Simulation summary

monoclinic Pt2NiAgCo8 (space group P2/m, No. 10), -1% uniaxial deformation along [010] / BEEF-vdW / total magnetic moment per atom: 1.25 μB per atom
InSnCrCl6 (space group P3), +1.5% shear strain between [1-100] and [11-20] / rVV10 / total magnetic moment per atom: 0.33 μB per atom
tetragonal MnFe4Co2Pd (space group I4/mmm, No. 139) / DFT (PBEsol) / total magnetic moment per atom: 2.16 μB per atom
cubic SrMnIn3 (space group Pm-3m, No. 221), +2% uniaxial deformation along [001] / HSE06 hybrid DFT / total magnetic moment per atom: 0.00 μB per atom
Fe2Co7 (space group P-31m) / r2SCAN meta-GGA / total magnetic moment per atom: 2.04 μB per atom
L12 Fe3Ga / MN15-L / total magnetic moment per atom: 1.96 μB per atom
trigonal Ho2CN2O2 (space group P-3m1, No. 164) / SCAN0 / total magnetic moment per atom: 1.14 μB per atom
orthorhombic RuCoPtPd (space group Pmmm, No. 47) / DFT-LDA / total magnetic moment per atom: 0.50 μB per atom
CoNi2Li (space group P4/mmm) / PBEsol+SOC / total magnetic moment per atom: 0.63 μB per atom
tetragonal CrPt4AuP (space group P4/mmm, No. 123) / r2SCAN meta-GGA / total magnetic moment per atom: 0.57 μB per atom
rhombohedral MnPd2Al4 (space group R-3m, No. 166), AFM, alternating (10-11) planes / r2SCAN meta-GGA / total magnetic moment per atom: 0.00 μB per atom
Ni8N (space group Fm-3m), +0.5% uniaxial strain along [001] / DFT-LDA / total magnetic moment per atom: 0.23 μB per atom
cubic MnS (space group Fm-3m, No. 225) / DFT-LDA (remark: not the ground state) / total magnetic moment per atom: 2.02 μB per atom
SrIrCo (space group Imma) / PBEsol+SOC / total magnetic moment per atom: 0.51 μB per atom
orthorhombic FrTlMnF5 (space group Pmmm, No. 47) / r2SCAN+rVV10 / total magnetic moment per atom: 0.00 μB per atom
Mn2MoN (space group P-6m2) / DFT-LDA / total magnetic moment per atom: 0.07 μB per atom
tetragonal CrCu2ZnN (space group P4/mmm, No. 123), -4.5% equibiaxial strain in (001), other strain components zero / DFT-LDA / total magnetic moment per atom: 0.16 μB per atom
Cs2NaMnClF5 (space group I4mm) / DFT (PBEsol) / total magnetic moment per atom: 0.40 μB per atom
TiCo3 (space group R-3m) / r2SCAN meta-GGA (remark: doubtful) / total magnetic moment per atom: 0.74 μB per atom
B2 MnPd (space group Pm-3m, No. 221), biaxially strained by +1.2% in the (001) plane / PBEsol+SOC (remark: not the ground state) / total magnetic moment per atom: 2.20 μB per atom
tetragonal Li2BaCrO4 (space group I-42m, No. 121), parallel spin configuration / r2SCAN+SOC / total magnetic moment per atom: 0.25 μB per atom
cubic perovskite FeBiO3 / DFT (PBEsol) (remark: not the ground state) / total magnetic moment per atom: 0.00 μB per atom [measured: FeBiO3 (perovskite): saturation moment per atom 0.01 μB (in a saturating field, 5 K, weak ferromagnetism of canted antiferromagnet, epitaxial film, SQUID magnetometry)]
rhombohedral ScCr2AlO6 (space group R3, No. 146), -0.8% uniaxial deformation along [0001] / LDA+U / total magnetic moment per atom: 0.60 μB per atom
double perovskite Ba2NiWO6 / r2SCAN meta-GGA / total magnetic moment per atom: 0.20 μB per atom